Simulation summary

Q: What does r²SCAN give for Cu2ZnTiS2Se2 [P1]?
A: The calculated bandgap is 0.8 eV.